Calculated properties

[r2SCAN on HSE06 geometries] rutile SnO₂, O-site N (N_O), charge 0, spin 1/2, about C2v symmetry, nucleus: Sn with 5 O at 2.05 to 2.08 Å and 1 N at 2.11 Å, 2.11 Å from the atom with the most spin, mean of 2 alike: atomic spin population (Voronoi partitioning) = -0.006 electrons
[HSE06 on r2SCAN geometries] non-crystalline In-Ga oxide of metal composition In:Ga = 1:5, In atom (neighbours O at 2.09, 2.12, 2.18, 2.23 and 2.28 Å; nearest metal Ga at 3.13 Å; 6.49 Å from the defect) at an O vacancy holding one H (charge 0; as H on metal; the missing O was bonded to 3 Ga; nearest metals Ga at 1.7 Å, Ga at 1.8 Å, Ga at 2.2 Å, Ga at 3.4 Å and Ga at 3.5 Å) (remark: a learned potential made the glass; it may ionize in a larger cell; this form is never the stable one in HSE06): local s spin magnetization inside the PAW sphere = 0.006 electrons, p-orbital spin population in the atom's PAW sphere = 0.001 electrons, l = 2 spin population in the atom's PAW augmentation sphere = 0.000 electrons
[HSE06] 4H-SiC, C-on-Si antisite defect adjacent to a Si vacancy (C_Si–V_Si), polytype: 4H, defect charge: -1, total spin: 3/2, sites: hexagonal Si and quasi-cubic Si, approx. defect point group: Cs: total spin population on the C atoms = 2.86 electrons, total spin population on the Si atoms = 0.14 electrons
[HSE06 on r2SCAN geometries] non-crystalline Ga-Zn oxide of metal composition Ga:Zn = 1:1, O atom (neighbours Ga at 1.87 Å (which has 4 O), Ga at 1.89 Å (3 O), Zn at 2.01 Å (5 O); 3.03 Å from the defect) at an O vacancy holding one H (charge 0; as H on metal; the missing O was bonded to 1 Ga and 3 Zn; nearest metals Zn at 1.7 Å, Zn at 2.0 Å, Ga at 2.2 Å, Zn at 2.7 Å and Ga at 3.3 Å) (remark: not checked against measurements; a learned potential made the glass; this form is never the stable one in HSE06): isotropic hyperfine interaction constant of the ¹⁷O nucleus = -101 MHz, ¹⁷O hyperfine tensor eigenvalue closest to zero = -77.0 MHz, ¹⁷O hyperfine coupling A_yy (intermediate-magnitude principal value) = -78.0 MHz, principal ¹⁷O hyperfine coupling constant of largest magnitude = -147 MHz
[r2SCAN+rVV10] single Pb atom on freestanding pristine monolayer GaSe, at the saddle point for penetration through the sheet (remark: the top is a crossing of two electronic states): E_def of the sheet = 4.82 eV
[PBE0-D3(BJ)/SMD//B3LYP-D4] aqueous cleavage of the Si-Cl bond of Si(OSiH3)3-Cl (a cluster model of SiO2 with leftover Cl) by HF, 3 more waters included explicitly, 1 mol dm⁻³ etchant, proceeds directly with no adduct (remark: this method missed its lab check): free energy of the pre-reaction complex with respect to the isolated reactants at 25 °C = 37.9 kJ/mol, Gibbs free energy of the transition state (Si–F formation, Si–Cl cleavage and H transfer) relative to the separated reactants at 25 °C = 58.3 kJ/mol, Gibbs free energy change from the separated reactants to the product complex at 25 °C = -15.0 kJ/mol
[rev-vdW-DF2] surface reaction Mo(NH₃)Cl₃(ads) → Mo(NH₃)Cl₂(ads) + Cl(ads) on the Mo/N-terminated (001) plane of β-Mo₂N (remark: this method missed its lab check): reaction barrier measured from the adsorbed reactant = 0.03 eV
[r2SCAN+rVV10] freestanding (100)-oriented film of TiO₂ in the α-PbO₂ structure (Pbcn, 10 cation layers thick), indices based on a 4.5 × 5.5 × 4.9 Å unit cell, bare surfaces (remark: not checked against measurements): surface excess stress parallel to the cell edge of length 4.88 Å (positive values indicate tension) = -5.82 N/m, in-plane surface stress normal to the 4.88 Å lattice vector (positive = tensile) = -1.28 N/m, magnitude of the shear component of the surface stress along the 4.88 Å axis = 0.00 N/m
[a collision-limit estimate on ωB97M(2)//PBE0-D3(BJ)] gas-phase reaction YCp3(CO) → YCp3 + CO (remark: not checked against measurements): log10 of an upper bound on the high-pressure rate constant in s⁻¹ at 200 °C = 12.6
[r2SCAN+rVV10] Si(001)-(2×1):H with non-rebonded SB steps, reaction SiHCl(g) + H* → SiH2Cl* (insertion in a surface bond) at a surface Si atom at a step's edge, in-plane supercell area 4.73 nm²: Si-Si bond length of the newly formed bond in the product = 2.35 angstrom, Si-H bond length of the newly formed bond in the product = 1.48 angstrom
[r²SCAN] hydrogen at the commensurate interface between Cu(111) and the Ta-terminated (0001) surface of trigonal Ta₂N, area per solute 0.72 nm², supercell with 13:9 surface cells, rotation angle 13.9°, in-plane strains in Ta₂N of -1.2% and -1.2% (remark: this method missed its lab check; an idealized interface, with no sites tried inside the Ta2N; the conductor would break within itself first): solute-induced change in the work of separation per solute atom in the Rice-Wang model, solute on the Cu side after fracture (negative = embrittling) = -0.25 eV, change in the Griffith work of interfacial separation due to the solute (solute on the Cu fracture surface) = -0.06 J m-2
[rev-vdW-DF2] CO on W(110) precovered with 0.5 ML O in threefold hollow sites, (2×1) cell, not dissociated, surface concentration 0.88E14 cm-2: shortest C(adsorbate)-W(surface) bond length = 2.02 angstrom
[PBEsol on r2SCAN geometries] Ru (Fm-3m), Te on Ru's site at the coherent twin boundary on (111) (remark: not checked against measurements; the reference site may not be converged): segregation energy at the site closest to the fault plane (negative = bound) = 0.411 eV, ΔE_seg (most favorable site near the fault, negative = segregation favored) = 0.002 eV
[CCSD(T)//ωB97X-D3(BJ)] the gas-phase dissociative electron attachment e⁻ + MoH3 → MoH2 + H⁻ (remark: not checked against measurements): thermodynamic energy threshold E_thr at 0 K = 1.69 eV
[PBE0-D3(BJ)//ωB97X-D3(BJ)] dissociative electron capture by gaseous CoOBr to give CoO + Br⁻ (remark: not checked against measurements): thermodynamic energy threshold E_thr at 0 K = 0.31 eV
[B2GP-PLYP-D3(BJ)//ωB97X-D3(BJ)] gas-phase dissociation AlCl2(OEt) → AlCl2 + OEt (remark: not checked against measurements; a structure keeps a stray imaginary mode): bond strength (BDE, 0 K) = 4.85 eV
[optB88-vdW//rev-vdW-DF2] the reaction cyclo[CH2CH2CH2CH2CH2CH2CH2CH2]* → cyclo[CH2CH2CH2CH2CH2CH2CH2CH]* + H* on Cu(111) (remark: not checked against measurements): reaction energy at infinite separation of the adsorbed species = 1.13 eV
[transition-state theory on r2SCAN+rVV10] Si₃₆N₂₂C₂₈H₅₄ model of a-SiCN:H at 39 at% H, reaction Si-N + HF → Si-F + H-N of one molecule with one Si-N bond, one representative 1.73 Å bond, attacked Si coordinated by 1 H and 3 N, leaving N by 3 Si at 100° and 131° to that bond (remark: not checked against measurements; the glass is a bond-switching model; may be several orders of magnitude too high; the attacked bond doesn't fully break; a higher saddle may lie on the way; no tunnelling or back reaction): log10 rate coefficient (s⁻¹, molecule already at the bond, 25 °C) = -11.6, lg r at 25 °C (reaction frequency r per bond in s⁻¹, gas uptake equilibrated at 1 bar) = -11.6
[r²SCAN] non-crystalline In-Ga oxide of metal composition In:Ga = 2:1, In atom (neighbours O at 2.05, 2.17, 2.19, 2.21 and 2.37 Å; H at 1.89 Å; nearest metal Ga at 3.11 Å; 1.89 Å from the defect) at an O vacancy holding two H (charge +2; as one H on metal and a hydroxyl; the missing O was bonded to 3 In and 1 Ga; nearest metals In at 2.1 Å, Ga at 2.1 Å, In at 2.4 Å, In at 2.6 Å and In at 3.3 Å) (remark: not checked against measurements; a learned potential made the glass; without the cell's charged background, about 0.2 eV higher per unit of positive charge; with the core hole its sign may differ): ΔE_B(In 1s, initial state) with respect to the pristine-film In average = 0.25 eV, initial-state In 1s core-level binding energy shift relative to the same atom in the defect-free structure = 0.51 eV
[r²SCAN] underdense amorphous InGaZnO₄ of density 5.24 g/cm³, O atom (bonded to 1 In and 2 Zn at 1.91 to 2.11 Å), sample 3, generated by quenching, no defect introduced (remark: such values missed their lab check; a learned potential made the glass): ¹⁷O quadrupolar coupling constant C_Q = 1.90 MHz, asymmetry parameter η of the electric field gradient tensor = 0.29
[rev-vdW-DF2] near-surface Cl diffusion into the Al-terminated Al₃Ta(110) slab, 1.4 Cl atoms/nm², from its most stable site on the surface to that 2.15 to 5 Å deep (remark: not checked against measurements; rough, as the saddle is mainly a motion of other atoms; the saddle leads to a state with a displaced host atom): frequency prefactor evaluated at 300 °C = 9.5e+11 s⁻¹
[HSE06 on r2SCAN+rVV10 geometries] polar o-phase (Pca21) Hf₀.₅Zr₀.₅O₂ (010) film with 6 layers of metal ions and vacuum on both sides, polarization along c, alternating Hf/Zr cation planes, biaxially strained by -1.5%, bare surfaces (remark: not checked against measurements; the k-mesh can miss a band edge): ionisation potential averaged over the two faces = 8.11 eV, electron affinity referenced to the mean vacuum level of the two surfaces = 2.73 eV, theoretical VBM–CBM gap (counting any surface states) = 5.38 eV
[RPBE//r2SCAN+rVV10] In₀.₂₅Ga₀.₇₅N(0001) with H background coverage around the reaction site, reaction Mg(C5H5)2(g) + NH2* → NH(MgC5H5)* + C5H6(g) (exchange with a surface group; the two bonds swap partners) at a surface Ga atom, 3/4 ML H, with an H-terminated Ga neighbour, 1.11 nm² supercell (remark: not checked against measurements; one random arrangement of the alloy): reaction energy ΔE, separated reactants → separated products = 0.29 eV, reaction energy from separated reactants to adsorbed products, before desorption = 0.61 eV, energy of desorption of the gaseous product = -0.33 eV
[rev-vdW-DF2//r2SCAN+rVV10] amorphous Al2O3 with 7.2 OH per nm², reaction O-[C4H12NSi]* + AlMe2(OiPr) → O-AlMe(OiPr)* + [C4H12NSi]Me (AlMe2(OiPr) = isopropoxodimethylaluminium) at a full inhibitor layer of bis(dimethylamino)dimethylsilane (bound by SiMe2(NMe2)2 + H* → SiC4H12N* + C2H7N; 1.8 per nm²), less one molecule per cell,, 1.11 nm² cell (remark: not checked against measurements; from a constrained structure, not a true saddle; one patch of a glass that a learned potential made; other bonds change too; the slab has a lower form): TS energy relative to separated reactants = -0.46 eV, surface reaction barrier starting from the adsorbed state = 1.75 eV
[rev-vdW-DF2//r2SCAN+rVV10] Si0.5Ge0.5(100)-(2×1), with one H on each dimer atom, reaction SiH3Me → SiH2Me* + H* (opening one of the surface's Si-Ge bonds; SiH3Me = methylsilane), 1.22 nm² cell (remark: r2SCAN+rVV10 missed its lab check on barriers; one random arrangement of the alloy): surface reaction barrier starting from the adsorbed state = 1.82 eV, TS energy relative to separated reactants = 1.57 eV
[rev-vdW-DF2] pseudomorphic Nb overlayer on Zr(0001) (remark: the same calculation in r2SCAN+rVV10 missed its lab check on wetting; the program warned about an electronic state): E_b(1 ML) = (E_slab + N E_atom − E_ML/slab)/N = 6.56 eV
[r²SCAN] interstitial Si near the interface of SiO2 on Si3N4, 6.6 Å into the amorphous Si3N4 from interface 2, bonded to 4 N at charge +4, bonded to 1 H + 2 N + 1 Si at charge -2, Fermi level at the VBM of amorphous Si3N4, against Si (remark: one site in one model; includes a wider rearrangement of the stack; not converged with the cell's size; not checked against measurements): E_f (q = -1) = 2.86 eV
[rev-vdW-DF2] niobium silicide (NbSi₂) (P6₄22), (0001) surface (remark: not checked against measurements): surface energy σ = 2.50 J m-2
[HSE06 ΔSCF] unstrained Si₀.₂₅Ge₀.₇₅(001) with an overlayer of SiO₂, Si atom (bonded to 2 O at 1.63 to 1.64 Å, 1 Ge at 2.32 Å and 1 Si at 2.34 Å; 0.8 Å into the Si0.25Ge0.75 from the interface) in a stack (remark: atoms' shifts narrowly missed their lab check; one small model of the interface; the alloy is an ordered stand-in; the frozen core made Si's shifts 12% too large in test molecules): Si 2p XPS peak shift toward higher binding energy from the average position inside the Si₀.₂₅Ge₀.₇₅ = 1.43 eV
[PBE0-D3(BJ)//ωB97X-D3(BJ)] gaseous ZrCl(OMe), name: chloro(methoxo)zirconium (remark: not checked against measurements): vertical detachment energy of the anion = 0.93 eV
[B3LYP-D4/C-PCM] intermediate in the aqueous cleavage of the Si-O bond of Si(NHSiH3)(OSiH3)(OH)-OSiH3 (a cluster model of silicon oxynitride) by HF with H3O⁺, 3 further explicit waters, etchant at 1 mol/L, its parts already together, associative path; at this point: adduct: r(Si–O_leaving) = 1.648 angstrom, new Si–F bond length = 1.708 angstrom, angle between the newly bound group and the leaving group at the reaction center = 93 °
[rev-vdW-DF2] adsorbed SiCl₃F on Si-terminated Mo₅Si₃(110): internal F-Si bond length of the adsorbate = 1.59 angstrom, internal Si-Cl bond length of the adsorbate = 2.03 angstrom